BiBrPo (P3m1, #156), uniaxial strain ∥ [11-20]: +2% by r²SCAN+rVV10 → effective mass of electrons 0.13 m_e
NaBaTiBiO6 (F-43m), +1% biaxial strain in the (001) plane, other dimensions held by BLYP (remark: doubtful) → effective mass of electrons 0.34 m_e
AlGaS2Te (Pmm2), +3% shear strain between [100] and [001] by r²SCAN+rVV10 (remark: doubtful) → effective mass of electrons 0.54 m_e
KO2Y (P63/mmc, #194) by mBJ → effective mass of electrons 1.01 m_e
PoPBr (P3m1) by r²SCAN+D3(BJ) → effective mass of electrons 0.19 m_e
antimony pentachloride (P63/mmc, #194) by vdW-DF-cx → effective mass of electrons 0.56 m_e
lead zirconate (Amm2, #38), uniaxial strain ∥ [001]: +0.75% by r²SCAN+SOC → effective mass of electrons 0.40 m_e
AgO8P3 (C2/m, #12) by PBEsol → effective mass of electrons 0.56 m_e
Br4C4S3 (P-1, #2) by rVV10 (remark: doubtful) → effective mass of electrons 1.45 m_e
zinc oxide (P3m1, #156) by PBEsol → effective mass of electrons 0.12 m_e; vs observed: ZnO (wurtzite, P63mc): electron mass = 0.23 m_e (band mass, high-frequency limit, cyclotron resonance)
carbon tetrabromide (I-42m, #121), under an applied pressure of 2 GPa by HISS+SOC → effective mass of electrons 0.94 m_e
La2PbSnO6 (R3) by PBEsol → effective mass of electrons 1.58 m_e
Be3HgS4 (P-43m, #215) by PBEsol+D3(BJ) → effective mass of electrons 0.21 m_e
ordered inverse spinel zinc orthotitanate, biaxially strained by -1.5% in the (001) plane by r2SCAN → effective mass of electrons 1.82 m_e
PbZn5Te6 (P3m1) by GLLB-SC → effective mass of electrons 0.65 m_e
iodine pentafluoride (Cmc21, #36) by GLLB-SC (remark: doubtful) → effective mass of electrons 1.63 m_e